DFT results

PBEsol predicts that Bi3Se3O(0001) (P6_3/m) (slab thickness = 9.0 Å) has a computed energy gap of 0.00 eV.
GW (G0W0 from r2SCAN) predicts that ScBN2(11-20) (P3m1) (slab thickness = 4.6 Å) has a computed energy gap of 2.92 eV.